At the r2SCAN+rVV10 level, monoclinic C₈H₅FeNO₂S (space group P2₁/m) shows a field gradient Vzz (N) of -0.58 ×10²¹ V/m², a field gradient's asymmetry (N) of 0.20, a quadrupole coupling size (N) of 0.285 MHz, a highest NQR line (N) of 0.228 MHz, a field gradient Vzz (Fe) of 9.12 ×10²¹ V/m² and a field gradient's asymmetry (Fe) of 0.37.

According to DFT-r2SCAN, Ag2GaSe2S (space group Cc) has a field gradient Vzz (Ga) of -3.43 ×10²¹ V/m², a field gradient's asymmetry (Ga) of 0.49, a quadrupole coupling size (Ga) of 14.2 MHz, a highest NQR line (Ga) of 7.37 MHz, a field gradient Vzz (S) of 4.89 ×10²¹ V/m² and a field gradient's asymmetry (S) of 0.77.

At the DFT-r2SCAN level, monoclinic Sc₂Ti₄Ge₃N₃ (space group C2/c) shows a field gradient Vzz (Sc) of 0.28 ×10²¹ V/m², a field gradient's asymmetry (Sc) of 0.91, a quadrupole coupling size (Sc) of 1.48 MHz and a highest NQR line (Sc) of 0.288 MHz.

At the DFT-r2SCAN level, trigonal Ti₃Fe₂Co (space group P-3m1) shows a field gradient Vzz (Co) of -0.12 ×10²¹ V/m², a field gradient's asymmetry (Co) of 0.00, a quadrupole coupling size (Co) of 1.19 MHz and a highest NQR line (Co) of 0.255 MHz.

According to DFT-r2SCAN, tetragonal La₂YSi₂ (space group P4/mbm) has a field gradient Vzz (Si) of 1.32 ×10²¹ V/m² and a field gradient's asymmetry (Si) of 0.87.

At the DFT-r2SCAN level, orthorhombic Ra(HF₂)₂ (space group Fddd) shows a field gradient Vzz (F) of 10.6 ×10²¹ V/m² and a field gradient's asymmetry (F) of 0.18.

According to DFT-r2SCAN, hexagonal RbAu₅ (space group P6/mmm) has a field gradient Vzz (Rb) of 4.59 ×10²¹ V/m², a field gradient's asymmetry (Rb) of 0.00, a quadrupole coupling size (Rb) of 14.8 MHz and a highest NQR line (Rb) of 7.40 MHz.

At the DFT-r2SCAN level, tetragonal Ni₂PtGa (space group P4/mmm) shows a field gradient Vzz (Ni) of 1.06 ×10²¹ V/m², a field gradient's asymmetry (Ni) of 0.24, a quadrupole coupling size (Ni) of 4.14 MHz, a highest NQR line (Ni) of 2.09 MHz, a field gradient Vzz (Ga) of 1.87 ×10²¹ V/m² and a field gradient's asymmetry (Ga) of 0.00.

According to DFT-r2SCAN, monoclinic Ca₃Zn₄Ga₂ (space group C2/m) has a field gradient Vzz (Ga) of 10.4 ×10²¹ V/m², a field gradient's asymmetry (Ga) of 0.06, a quadrupole coupling size (Ga) of 42.9 MHz and a highest NQR line (Ga) of 21.5 MHz.

At the DFT-r2SCAN level, tetragonal Ti₃Al (space group I4/mmm) shows a field gradient Vzz (Al) of 0.37 ×10²¹ V/m², a field gradient's asymmetry (Al) of 0.13, a quadrupole coupling size (Al) of 1.31 MHz and a highest NQR line (Al) of 0.393 MHz.

At the DFT-r2SCAN level, triclinic FeCo₇Rh₂ (space group P-1) shows a field gradient Vzz (Fe) of -1.21 ×10²¹ V/m², a field gradient's asymmetry (Fe) of 0.73, a field gradient Vzz (Rh) of 0.65 ×10²¹ V/m² and a field gradient's asymmetry (Rh) of 0.44.

At the DFT-r2SCAN level, monoclinic LaAsO (space group P2₁/m) shows a field gradient Vzz (La) of 7.11 ×10²¹ V/m², a field gradient's asymmetry (La) of 0.46, a quadrupole coupling size (La) of 35.4 MHz, a highest NQR line (La) of 7.43 MHz, a field gradient Vzz (As) of 25.2 ×10²¹ V/m² and a field gradient's asymmetry (As) of 0.98.

According to DFT-r2SCAN, orthorhombic Y₁₁Ni₄Zn₉ (space group Cmmm) has a field gradient Vzz (Ni) of 7.30 ×10²¹ V/m², a field gradient's asymmetry (Ni) of 0.59, a quadrupole coupling size (Ni) of 28.6 MHz and a highest NQR line (Ni) of 15.1 MHz.

At the r2SCAN+rVV10 level, Y4RuSe2 (space group Cmcm) shows a field gradient Vzz (Ru) of -11.6 ×10²¹ V/m², a field gradient's asymmetry (Ru) of 0.02, a quadrupole coupling size (Ru) of 129 MHz, a highest NQR line (Ru) of 38.6 MHz, a field gradient Vzz (Se) of 1.67 ×10²¹ V/m² and a field gradient's asymmetry (Se) of 0.75.

According to r2SCAN+U, monoclinic In₂V₂O₇ (space group Cm) has a field gradient Vzz (In) of -4.65 ×10²¹ V/m², a field gradient's asymmetry (In) of 0.67, a quadrupole coupling size (In) of 86.8 MHz and a highest NQR line (In) of 13.9 MHz.

According to r2SCAN+rVV10, tetragonal Tl₂BeSnSe₄ (space group I-4) has a field gradient Vzz (Se) of 28.2 ×10²¹ V/m² and a field gradient's asymmetry (Se) of 0.26.

According to DFT-r2SCAN, LaNb4S8 (space group C2/m) has a field gradient Vzz (La) of -20.8 ×10²¹ V/m², a field gradient's asymmetry (La) of 0.30, a quadrupole coupling size (La) of 104 MHz and a highest NQR line (La) of 22.0 MHz.

According to DFT-r2SCAN, tetragonal LaRh₄B₄ (space group P4₂/n) has a field gradient Vzz (B) of 1.13 ×10²¹ V/m², a field gradient's asymmetry (B) of 0.75, a quadrupole coupling size (B) of 1.11 MHz and a highest NQR line (B) of 0.606 MHz.

At the DFT-r2SCAN level, rhombohedral PaFeH₆ (space group R-3m) shows a field gradient Vzz (Fe) of -2.02 ×10²¹ V/m², a field gradient's asymmetry (Fe) of 0.02, a field gradient Vzz (H) of 0.93 ×10²¹ V/m², a field gradient's asymmetry (H) of 0.58, a quadrupole coupling size (H) of 0.064 MHz and a highest NQR line (H) of 0.058 MHz.

According to DFT-r2SCAN, cubic Ir₃InB (space group Pm-3m) has a field gradient Vzz (In) of 0.00 ×10²¹ V/m² and a field gradient Vzz (B) of 0.00 ×10²¹ V/m².

At the DFT-r2SCAN level, tetragonal MgAl₂GeN₄ (space group I-42m) shows a field gradient Vzz (Mg) of 0.51 ×10²¹ V/m², a field gradient's asymmetry (Mg) of 0.00, a quadrupole coupling size (Mg) of 2.46 MHz, a highest NQR line (Mg) of 0.738 MHz, a field gradient Vzz (Al) of 0.81 ×10²¹ V/m² and a field gradient's asymmetry (Al) of 0.00.

According to DFT-r2SCAN, rhombohedral Hf₃Zr₄TiN₈ (space group R-3m) has a field gradient Vzz (Hf) of 1.96 ×10²¹ V/m², a field gradient's asymmetry (Hf) of 0.33, a quadrupole coupling size (Hf) of 159 MHz, a highest NQR line (Hf) of 33.8 MHz, a field gradient Vzz (Ti) of 0.09 ×10²¹ V/m² and a field gradient's asymmetry (Ti) of 0.00.

At the DFT-r2SCAN level, orthorhombic BaSr₆Mg₆ (space group Immm) shows a field gradient Vzz (Ba) of 1.48 ×10²¹ V/m², a field gradient's asymmetry (Ba) of 0.44, a quadrupole coupling size (Ba) of 8.47 MHz and a highest NQR line (Ba) of 4.37 MHz.

According to DFT-r2SCAN, tetragonal VRh₃In₂ (space group P4/mmm) has a field gradient Vzz (V) of 2.12 ×10²¹ V/m², a field gradient's asymmetry (V) of 0.75, a quadrupole coupling size (V) of 2.67 MHz, a highest NQR line (V) of 0.539 MHz, a field gradient Vzz (In) of -5.24 ×10²¹ V/m² and a field gradient's asymmetry (In) of 0.04.